Within r2SCAN meta-GGA, ordered W0.25Mo0.75Co (P-6m2, No. 187) is found to have a spin polarisation near the Fermi level of -20.50 %.
Within GGA-PBE, the (100) face of Ag3Mg (I4/mmm, No. 139) (10.2 Å film) (remark: doubtful: it includes the strain energy of another functional's geometry) is found to have a surface energy of 0.91 J/m2.